As measured, In2Se3 (phase not stated) has a density of 5.67 g/cm³ (300 K) and a cohesive energy of 3.05 eV per atom (heats of formation). Calculations on indium selenide (In₂Se₃) (P3̄m1) with r²SCAN+rVV10 yield a density of 5.99 g/cm³, an energy above competing phases of 20 meV/atom and a cohesive energy of 3.33 eV/atom.
With r²SCAN+rVV10, we obtain for MgYPTe (Pnma) a density of 4.59 g/cm³, an energy above competing phases of 101 meV/atom and a cohesive energy of 4.41 eV/atom.
With r²SCAN, we obtain for erbium aluminum nitride (Er₂Al₃N₅) (Cmc2₁) a density of 6.36 g/cm³ and an energy above competing phases of 147 meV/atom.
With r²SCAN+rVV10, we obtain for yttrium rhodium gallium antimonide (YRhGaSb₃) (Cmcm) a density of 7.85 g/cm³, an energy above competing phases of 314 meV/atom, a cohesive energy of 4.06 eV/atom and a states at Fermi level of 0.38 per eV per atom.
Calculations on Hf3P2S3 (P21/m) with r²SCAN+rVV10 yield a density of 6.84 g/cm³, an energy above competing phases of 148 meV/atom, a cohesive energy of 5.99 eV/atom and a states at Fermi level of 0.06 per eV per atom.
Calculations on BaLa3As3S (P42/mcm) with r²SCAN yield a density of 5.51 g/cm³, an energy above competing phases of 32 meV/atom and a cohesive energy of 5.13 eV/atom.
With r²SCAN, we obtain for BaTi2Se5 (P21/m) a density of 4.98 g/cm³, an energy above competing phases of 65 meV/atom, a cohesive energy of 4.53 eV/atom and a states at Fermi level of 0.41 per eV per atom.
Calculations on scandium zirconium nitride (Sc₄ZrN₂) (P6₃/mmc) with r²SCAN yield a density of 4.15 g/cm³, an energy above competing phases of 64 meV/atom, a cohesive energy of 5.68 eV/atom and a states at Fermi level of 0.56 per eV per atom.
Calculations on nickel indium carbide (NiIn₄C₂) (P3̄) with r²SCAN+rVV10 yield a density of 6.84 g/cm³, an energy above competing phases of 38 meV/atom, a cohesive energy of 4.47 eV/atom and a states at Fermi level of 0.26 per eV per atom.
Calculations on scandium molybdenum nitride (Sc₂MoN₄) (Fd3̄m) with r²SCAN yield a density of 4.73 g/cm³ and a cohesive energy of 6.01 eV/atom.
Calculations on the Sr-Ga-Sn compound SrGa₂Sn₃ (P4₂/mmc) with r²SCAN yield a density of 5.51 g/cm³, an energy above competing phases of 86 meV/atom, a cohesive energy of 3.14 eV/atom and a states at Fermi level of 0.25 per eV per atom.
With r²SCAN, we obtain for yttrium germanide (Y₇Ge) (Fm3̄m) a density of 4.82 g/cm³, an energy above competing phases of 277 meV/atom, a cohesive energy of 4.12 eV/atom and a states at Fermi level of 0.83 per eV per atom.
Measurements on MnSe (Fm-3m) find a density of 5.59 g/cm³ and a cohesive energy of 697.9 kJ/mol (α, 0 K, mass spectrometry). With r²SCAN+rVV10, we obtain for alpha-MnSe (Fm-3m) a density of 5.66 g/cm³ and a cohesive energy of 3.98 eV/atom.
Experiment gives MoGe2 (I4/mmm) a density of 8.91 g/cm³ (β, MoSi2 type, X-ray). With r²SCAN, we obtain for beta-MoGe₂ a density of 8.88 g/cm³, a cohesive energy of 4.56 eV/atom and a states at Fermi level of 0.116 per eV per atom.
With r²SCAN, we obtain for Zn2Sc2O5 (Cc) a density of 4.77 g/cm³ and a cohesive energy of 5.61 eV/atom.
Calculations on scandium aluminum zirconium selenide (ScAlZrSe₅) (C2/m) with r²SCAN+rVV10 yield a density of 4.60 g/cm³, an energy above competing phases of 40 meV/atom and a cohesive energy of 4.91 eV/atom.
Calculations on SrMn(CO3)2 (P21) with r²SCAN+U yield a density of 3.70 g/cm³ and an energy above competing phases of 18 meV/atom.
Calculations on gold aluminum silicide (AuAlSi₂) (Imm2) with r²SCAN yield a density of 5.84 g/cm³, an energy above competing phases of 278 meV/atom, a cohesive energy of 4.01 eV/atom and a states at Fermi level of 0.17 per eV per atom.
Calculations on BiZn2FeO5 (P63/mmc) with r²SCAN+U yield a density of 6.76 g/cm³ and an energy above competing phases of 111 meV/atom.
With r²SCAN, we obtain for Mg₁₉SiN₁₀Te₂ (P6₃/mmc) a density of 3.11 g/cm³ and a cohesive energy of 3.54 eV/atom.
Calculations on BaGa3SbO5 (P-1) with r²SCAN yield a density of 5.73 g/cm³, an energy above competing phases of 79 meV/atom, a cohesive energy of 4.74 eV/atom and a states at Fermi level of 0.02 per eV per atom.
With r²SCAN+rVV10, we obtain for Sb2SiS5 (C2/c) a density of 3.23 g/cm³ and a cohesive energy of 3.69 eV/atom.
With r²SCAN, we obtain for strontium nitride (Sr₃N₂) (Ia3̄) a density of 4.20 g/cm³ and a cohesive energy of 3.65 eV/atom.
In experiments on Ba3SiSe5 (orthorhombic, Pnma), the density is 5.035 g/cm³ (calculated from X-ray cell). Calculations on Ba₃SiSe₅ (P6₃mc) with r²SCAN yield a density of 4.35 g/cm³, an energy above competing phases of 93 meV/atom and a cohesive energy of 4.37 eV/atom.
With r²SCAN+rVV10, we obtain for zinc titanium telluride (Zn₂TiTe₄) (P3) (NSP calculation) a density of 5.31 g/cm³, a cohesive energy of 3.17 eV/atom and a states at Fermi level of 0.209 per eV per atom.
Calculations on zinc iron oxide (Zn₃FeO₄) (P4/mmm) with r²SCAN+U yield a density of 6.64 g/cm³ and an energy above competing phases of 93 meV/atom.
Calculations on BaNaBO₃ (C2/m) with r²SCAN yield a density of 4.50 g/cm³, an energy above competing phases of -36 meV/atom and a cohesive energy of 5.71 eV/atom.
Calculations on barium tungsten fluoride (BaWF₈) (P2₁/c) with r²SCAN yield a density of 5.35 g/cm³, an energy above competing phases of -34 meV/atom and a cohesive energy of 5.02 eV/atom.
Calculations on zirconium niobium nitride (Zr₃Nb₄N₈) (P2/m) with r²SCAN yield a density of 7.13 g/cm³, an energy above competing phases of 54 meV/atom, a cohesive energy of 6.91 eV/atom and a states at Fermi level of 0.07 per eV per atom.
With r²SCAN, we obtain for copper hafnium oxide (Cu₂HfO₃) (P2₁/c) a density of 7.57 g/cm³, an energy above competing phases of 76 meV/atom and a cohesive energy of 5.86 eV/atom.
With r²SCAN, we obtain for scandium gallium oxide (Sc₃GaO₄) (P1̄) a density of 4.35 g/cm³, an energy above competing phases of 91 meV/atom, a cohesive energy of 6.50 eV/atom and a states at Fermi level of 0.06 per eV per atom.
With r²SCAN+U, we obtain for platinum chromium titanium oxide (Pt₂CrTiO₆) (P1̄) a density of 8.99 g/cm³, an energy above competing phases of 60 meV/atom and a states at Fermi level of 0.04 per eV per atom.